Simulation summary

crystal	space group	case	functional	Bader charge of O (ground state) [e]	change in the Bader charge of O (from the perfect crystal) [e]
GaInO4Zn	P2/m	Li_Zn-Sn_In complex, Ga and Zn ordered in rows, charge 0, on the In site with 6 O at 2.17 to 2.23 Å, atom: O with 1 Li at 2.00 Å, 1 Sn at 2.05 Å and 2 In at 2.16 to 2.18 Å, 2.0 Å from the defect	r²SCAN	-1.29	-0.01